ZrNiCuZn (space group F-43m), v_{Cu} (q = 0), simulation box of 32 atoms by LDA → near-Fermi-level density of states (DOS, window half-width ≈ 0.4 eV) 0.741 states/eV per atom